Calculated properties

formula; space group; method; density [g cm⁻³]; nearest-neighbor distance averaged over all atoms [Å]; lattice parameter along the a axis [Å]; cell length c [Å]; mean bond length between the Sc site and its 14 nearest neighbours [Å]
tetragonal CuHfSc; No. 129; DFT-r2SCAN; 8.287; 2.815; 3.166; 11.47; 3.225